Calculated properties

Calculations on Ta8SeS3 in I4mm with rev-vdW-DF2 yield a R(589 nm) of 50.47 %, an index of refraction n for 589 nm light of 2.949, an imaginary refractive index (589 nm) of 2.867, an index of refraction n for 193 nm light of 1.872 and an imaginary refractive index (193 nm) of 2.629.
With PBEsol, we obtain for PtRu4V5 in P4/mmm a R(589 nm) of 64.75 %, an index of refraction n for 589 nm light of 4.785, an imaginary refractive index (589 nm) of 4.564, an index of refraction n for 193 nm light of 0.845 and an imaginary refractive index (193 nm) of 2.647.
Calculations on AuCu2GaS4 in I-42m with MS2 yield a R(589 nm) of 2.917 %, an index of refraction n for 589 nm light of 1.292, an imaginary refractive index (589 nm) of 0.264, an index of refraction n for 193 nm light of 2.122 and an imaginary refractive index (193 nm) of 1.412.
With r2SCAN+D3(BJ), we obtain for ZrHfS6 in Pm a R(589 nm) of 27.68 %, an index of refraction n for 589 nm light of 3.204, an imaginary refractive index (589 nm) of 0.216, an index of refraction n for 193 nm light of 2.109 and an imaginary refractive index (193 nm) of 2.013.
With HSE06+BSE, we obtain for Sn2BiScPb2O9 in Cmmm a R(589 nm) of 20.66 % and an index of refraction n for 589 nm light of 2.667.
Calculations on MgHg3Se2Te2 in Cmm2 (on the lattice of MgCd3Se2Te2) with HSE06 yield a R(589 nm) of 29.25 %, an index of refraction n for 589 nm light of 3.299, an index of refraction n for 193 nm light of 2.150 and an imaginary refractive index (193 nm) of 1.534.
With HSE06, we obtain for IrMgKCl6 in P312 a R(589 nm) of 8.823 %, an index of refraction n for 589 nm light of 1.845, an imaginary refractive index (589 nm) of 0.000, an index of refraction n for 193 nm light of 2.413 and an imaginary refractive index (193 nm) of 0.988.
With PBEsol, we obtain for AlVHf2 in P4/mmm (using the Hf2VIn cell parameters) a R(589 nm) of 57.37 %, an index of refraction n for 589 nm light of 4.551, an imaginary refractive index (589 nm) of 3.449, an index of refraction n for 193 nm light of 1.213 and an imaginary refractive index (193 nm) of 2.073.